HSE run on Ti3Si [#223] finished: density of states within about 0.4 eV of the Fermi energy = 1.075 states/eV per atom
r²SCAN run on Ga3TeSeS, 2D slab finished: calculated largest Eg near the Fermi energy = 1.885 eV, calculated HOMO-LUMO gap = 1.885 eV
r²SCAN run on beta-magnesium molybdate, Pt_Mg (site 1 of 2), 1 in 8 finished: total spin magnetic moment of the cell = 2 μ_B, largest on-site spin moment = 1.227 μ_B
r2SCAN+rVV10 run on manganese gallate [#12], (010) surface, 6.0 Å film (remark: not the ground state) finished: EA = 3.69 eV